First-principles data

| Crystal | Symmetry | Functional | Result |
|---|---|---|---|
| Co5Pd3 | Pm | MEAM (force field) | VRH shear modulus G 98.33 GPa; Young's modulus (Voigt–Reuss–Hill average) 259.2 GPa; Hill-averaged Poisson ratio 0.318; longitudinal wave speed cL in a polycrystal 6.035 km/s; polycrystalline transverse sound velocity 3.118 km/s; θD^el 446.6 K |
| S1 Se1 Sn1 | P3m1, No. 156 | DFT-LDA | formation energy per atom -0.46 eV per atom |